{"compound": "Ge3Si3N8", "space_group": "C2", "method": "HSE06 hybrid DFT", "computed widest gap in the density of states around EF [eV]": 4.558, "computed energy gap between occupied and unoccupied states [eV]": 4.558}
{"compound": "WLi₂O₄", "space_group": "Fd3̄m, #227", "method": "HSE06@PBE", "computed widest gap in the density of states around EF [eV]": 6.561, "computed energy gap between occupied and unoccupied states [eV]": 6.561, "measured": "WLi2O4 (R-3): optical gap = 4.1 eV (direct-transition Tauc fit, Kubelka-Munk Tauc plot)"}